Calculated properties

SrCu2Zn (space group #166) was studied in r2SCAN, where its reflectivity at 450 nm equals 58 %, its reflectivity at 550 nm equals 67 %, its reflectivity at 633 nm equals 73 % and its reflectivity at 650 nm equals 73 %.
Within r2SCAN, CaYGa2 (space group #225) is found to have a reflectivity at 450 nm of 67 %, a reflectivity at 550 nm of 61 %, a reflectivity at 633 nm of 53 % and a reflectivity at 650 nm of 51 %.
Within r2SCAN, SrCuAg (space group I-4m2) is found to have a reflectivity at 450 nm of 58 %, a reflectivity at 550 nm of 64 %, a reflectivity at 633 nm of 64 % and a reflectivity at 650 nm of 64 %.
YAg2SnSe4 (space group P2/m) was studied in r2SCAN, where its reflectivity at 450 nm equals 33 %, its reflectivity at 550 nm equals 27 %, its reflectivity at 633 nm equals 33 % and its reflectivity at 650 nm equals 35 %.
Within r2SCAN, V3GaC2 (space group #194) is found to have a reflectivity at 450 nm of 48 %, a reflectivity at 550 nm of 48 %, a reflectivity at 633 nm of 49 % and a reflectivity at 650 nm of 52 %.
Within r2SCAN, La6Mg23Ru (space group #225) is found to have a reflectivity at 450 nm of 64 %, a reflectivity at 550 nm of 70 %, a reflectivity at 633 nm of 71 % and a reflectivity at 650 nm of 70 %.
Within r2SCAN, CaIr6In6 (space group Immm) is found to have a reflectivity at 450 nm of 50 %, a reflectivity at 550 nm of 58 %, a reflectivity at 633 nm of 56 % and a reflectivity at 650 nm of 55 %.
Within r2SCAN, Pt3CuBe2 (space group P4/mmm) is found to have a reflectivity at 450 nm of 58 %, a reflectivity at 550 nm of 55 %, a reflectivity at 633 nm of 55 % and a reflectivity at 650 nm of 55 %.
Within r2SCAN, hcp gold (space group #194) is found to have a reflectivity at 450 nm of 51 %, a reflectivity at 550 nm of 52 %, a reflectivity at 633 nm of 81 % and a reflectivity at 650 nm of 87 %.
Within r2SCAN, ZrRu4Sn3 (space group #139) is found to have a reflectivity at 450 nm of 48 %, a reflectivity at 550 nm of 49 %, a reflectivity at 633 nm of 47 % and a reflectivity at 650 nm of 47 %.
VFeNiAl (space group #216) was studied in r2SCAN, where its reflectivity at 450 nm equals 63 %, its reflectivity at 550 nm equals 58 %, its reflectivity at 633 nm equals 55 % and its reflectivity at 650 nm equals 55 %.
Y2Ir2Ag (space group #71) was studied in r2SCAN, where its reflectivity at 450 nm equals 43 %, its reflectivity at 550 nm equals 48 %, its reflectivity at 633 nm equals 51 % and its reflectivity at 650 nm equals 52 %.
Within r2SCAN, Ba2MgPd3As4 (space group #115) is found to have a reflectivity at 450 nm of 30 %, a reflectivity at 550 nm of 24 %, a reflectivity at 633 nm of 39 % and a reflectivity at 650 nm of 41 %.
YSc5As6 (space group #12) was studied in r2SCAN, where its reflectivity at 450 nm equals 40 %, its reflectivity at 550 nm equals 41 %, its reflectivity at 633 nm equals 42 % and its reflectivity at 650 nm equals 42 %.
Within r2SCAN, LaPd2PtSi (space group I4mm) is found to have a reflectivity at 450 nm of 47 %, a reflectivity at 550 nm of 51 %, a reflectivity at 633 nm of 51 % and a reflectivity at 650 nm of 50 %.
CuGe2Se4 (space group #111) was studied in r2SCAN+rVV10, where its reflectivity at 450 nm equals 26 %, its reflectivity at 550 nm equals 26 %, its reflectivity at 633 nm equals 26 % and its reflectivity at 650 nm equals 26 %.